Simulation summary

Crystal, Space group, Method, Atomic volume [Å³ per atom]
PdCu2In2, R-3m, HSE03, 16.5